Calculated properties

Formula	Space group	Functional	Formation energy [eV/atom]
Co2TeO6	P-31m	r²SCAN+rVV10	-1.19